Rb4MnBr6 (R-3c), neutral H interstitial, 44-atom cell, from the pure elements | DFT (LDA) (remark: doubtful: it includes the strain energy of another functional's geometry) | defect formation enthalpy ΔHf: 0.93 eV
Sr2LaAg6 (P6/mmm), (10-10) surface, 7.1 Å film | DFT-PBEsol (remark: doubtful) | density of states N(E) averaged over approximately EF ± 0.2 eV: 0.600 states/eV per atom
MgZnGeSi2O8 (Cm) | r2SCAN+D3(BJ) (remark: doubtful: it includes the strain energy of another functional's geometry) | E_mix (ref. Zn2GeSi2O8 and Mg2GeSi2O8, both C2/m): 0.287 meV atom⁻¹
Pb3SSe2 (P21/m), neutral Pb vacancy (next to 3 S and 3 Se), 24-atom cell, from the pure elements | hybrid DFT (HSE06) (remark: doubtful: it includes the strain energy of another functional's geometry) | defect formation enthalpy ΔHf: 2.77 eV
Zr6CuAs2, (10-10) film, about 13 Å thick (on the ordered crystal's own axes), with Hf for the outermost Zr | hybrid DFT (HSE06) | vacuum work function: 3.70 eV
RhCu(001) surface (I41/amd), slab thickness = 11.1 Å | HSE12 | vacuum work function: 4.86 eV
zinc nitride fluoride (Fddd) | MS1 | volume: 11.3 Å³/atom
K2CdPbO4 (P2/m) | MACE-MPA-0 (machine-learned potential) | B0: 69 GPa
Mg6InSn (P4/mmm), substitutional Tl impurity at the In site (Tl(In)), 1 in every 8 substituted | hybrid DFT (HSE06) | substitutional energy: 0.18 eV
Ba2PN3 (P-1) | hybrid DFT (HSE06) | volume: 17.1 Å³/atom
Cu2HgSiSTe3 (Cm), substitutional Ga impurity at the Hg site (Ga(Hg)), 1 in every 4 substituted | DFT (r2SCAN) | a: 8.511 Å | lattice parameter b: 8.486 Å | unit cell dimension c: 7.012 Å | average distance from the impurity site to the 4 nearest atoms: 2.729 Å | change in cell volume per atom: -0.429 %
Ga4Al4TeSe7 (P3m1), Hg substituting for Ga (site 2 of 4), 1 in 16 | DFT (LDA) (remark: doubtful) | total spin moment ms of the cell: 0.000 μB | largest local spin magnetic moment μ_spin: 0.000 μB
fluorite ceria, substitutional W impurity at the Ce site (W(Ce)), 1 in every 16 substituted | AM05 (remark: doubtful: it includes the strain energy of another functional's geometry) | substitutional energy: 6.28 eV
ScTl5S4 (C2/m) | rVV10 (remark: without LO-TO splitting) | highest-frequency Γ mode without LO–TO splitting: 262 cm^-1
MoWCo4Ni2 (Cmmm) | DFT (r2SCAN) | volume: 11.4 Å³/atom
RhCo2Ni3Al6 (P4mm), substitutional Ga impurity at the Al site (Ga(Al)) (site 4 of 6), 1 in every 24 substituted | BEEF-vdW | density of states N(E) averaged over approximately EF ± 0.4 eV: 0.455 states/eV per atom | spin polarisation in the vicinity of the Fermi level: 2.97 % | largest local spin magnetic moment μ_spin: 0.251 μB
In2Al4AsPSb4 (Cm) | DFT (r2SCAN) | volume: 28.6 Å³/atom
Cu3Au-type Ni3In, substitutional vanadium impurity at the In site, 1 in every 8 substituted | DFT-PBEsol | density of states N(E) averaged over approximately EF ± 0.4 eV: 1.088 states/eV per atom | spin polarisation in the vicinity of the Fermi level: -17.98 % | total spin moment ms of the cell: 3.502 μB | largest local spin magnetic moment μ_spin: 0.175 μB
Ba2CaIn2Sb4 (C2/m), (010) surface, 7.7 Å film | HSEsol+SOC | calculated Eg: 0.00 eV
KNiAu3C6N6 (P312), neutral N antisite on the C site (N(C)), supercell of 34 atoms | DD-r2SCANH (remark: doubtful) | calculated widest band gap in the vicinity of the Fermi level: 2.021 eV
V2WMo2 (R-3m), (0001) surface, 17.7 Å film | MS-B86bl | density of states N(E) averaged over approximately EF ± 0.2 eV: 0.737 states/eV per atom
Ba4SrCaO6 (C2/m) | DFT (r2SCAN) (remark: doubtful: the cell and its end members may not have kept one structure) | E_mix (ref. Ba2SrO3 and Ba2CaO3, both Immm): 2.572 meV atom⁻¹
GeSi2(010) surface (P21/m), H-terminated 7.8 Å slab | HISS | calculated Eg^dir: 2.218 eV
Hf2CSn (R-3m), substitutional vanadium impurity at the Hf site, 1 in every 14 substituted | DFT (r2SCAN) | a: 3.331 Å | unit cell dimension c: 21.59 Å | average distance from the impurity site to the 3 nearest atoms: 2.121 Å | change in cell volume per atom: -1.395 %
TaW2Mo2(0001) surface (R-3m), slab thickness = 13.7 Å | DFT (LDA) | density of states N(E) averaged over approximately EF ± 0.2 eV: 0.776 states/eV per atom
Mg3Y3PtPd2 (P-62m) | hybrid DFT (HSE06) | density of states N(E) averaged over approximately EF ± 0.2 eV: 0.575 states/eV per atom
InGaO3 II, substitutional Te impurity at the Ga site (Te(Ga)), Te doping level: 12.5% | DFT (r2SCAN) (remark: doubtful: the moment doesn't fit the electron count, so bands are partly filled on this k-mesh) | total spin moment ms of the cell: 0.749 μB | largest local spin magnetic moment μ_spin: 0.128 μB
CaTlTeI (R3m), isolated sheet, 1 ML | r2SCAN+rVV10 (remark: doubtful) | E_vac − E_CBM: 3.49 eV
hexagonal yttrium oxide (P-3m1), substitutional Ta impurity at the Y site (Ta(Y)), 1 in every 18 substituted | DFT (r2SCAN) (remark: doubtful) | largest local spin magnetic moment μ_spin: 0.752 μB
Cs2CuAuCl2Br4 (I4/mmm) | hybrid DFT (HSE06) | E_form: -1.13 eV/atom
BaBF5 (Pmn21), (100) surface, 5.0 Å film | PET-MAD-S 1.6 (machine-learned potential) | surface energy: 0.32 J/m2
Mg2Ir2Al(100) surface (Immm), slab thickness = 3.9 Å | DFT-PBEsol | surface energy: 1.90 J/m2